1. TiW2Mn [P4/nmm], (100) surface, 4.3 Å film: MACE-MPA-0 (machine-learned potential) specific surface energy 2.47 J/m^2
2. TaWCr4 [F-43m, No. 216]: SCAN+rVV10 DOS near EF (about ±0.4 eV) 1.129 states/eV per atom
3. TiCu3Te3Se [R3m, No. 160], substitutional phosphorus on the tellurium site, 1 in 12: HSE06 hybrid DFT (remark: doubtful: the cells may differ in a second way, such as a distortion that only some of them made, so their differences needn't come from the stated change) DOS near EF (about ±0.4 eV) 0.394 states/eV per atom
4. Ga6P5As [P31m, No. 157], substitutional nitrogen on the phosphorus site (site 1 of 2), 1 in 15: HSE06 hybrid DFT substitution energy 1.37 eV
5. Pu2Pt2In [P4/mbm, No. 127]: DFT (PBEsol) (remark: not the ground state) magnetic moment per atom 2.07 μB/atom
6. NiAl5(10-10) slab [P-3m1, No. 164], 9.8 Å film: MS0 work function Φ 4.01 eV
7. Ti4AuGaC2 [P-6m2, No. 187], substitutional germanium on the gallium site, 1 in 4: HISS DOS near EF (about ±0.4 eV) 0.387 states/eV per atom
8. RuNi2Al3 [P4/mmm], (101) surface, 5.6 Å film: rMS-RPBEl work function Φ 4.31 eV
9. SrRhO6At [P312], (11-20) surface, 5.4 Å film: r2SCAN meta-GGA CBM depth below vacuum 4.49 eV
10. Ta2Co [I4/mcm], Ge substituting for Ta, 1 in 16: DFT (PBEsol) substitution energy 0.37 eV
11. barium tetrafluoridobromate(III) [I-4, No. 82], neutral missing barium atom (8-fold site), 44-atom cell: r2SCAN meta-GGA theoretical largest energy gap near the Fermi level 3.864 eV, theoretical highest occupied to lowest unoccupied eigenvalue gap 0.000 eV
12. iron diindium tetrasulfide [I-42m, No. 121]: DFT (PBEsol) magnetic moment per atom 0.57 μB/atom
13. CsCl-type LaTl [Pm-3m, No. 221]: r2SCAN meta-GGA enthalpy of formation -0.54 eV per atom
14. Be2H3BO5 [P1]: rVV10 volume per atom 8.3 Å³/atom
15. MnPdP [P31m, No. 157], neutral missing phosphorus atom (9-fold site), 27-atom cell: HSE06 hybrid DFT DOS near EF (about ±0.4 eV) 0.325 states/eV per atom, degree of spin polarisation around EF 16.39 %, M_tot per cell 32.28 μB, maximum spin magnetic moment on a single atom 3.826 μB
16. NaAgGaBO4 [I-4, No. 82]: HSE03 (remark: doubtful) hole effective mass mh* harmonically averaged over directions 1.643 m0